Computed values

bare, unpassivated (100) TiN, surface Ti atom (bonded to 5 N, and to N of the adsorbate; 0.2 Å above the adsorbate-free surface's top heavy atom) beside the adsorbed product of the step SiH3(NiPr2) → SiH3* + NiPr2*, coverage 0.86 × 10¹⁴ cm⁻²
functional: r2SCAN ΔSCF on r2SCAN+rVV10 geometries
remark: its lab check passed, but had no case like this; its calibration, in a metal, may not carry over; the product may have lower forms
core-level Ti 2p3/2 binding energy (from the Fermi level, calibrated to one measured line): 455.33 eV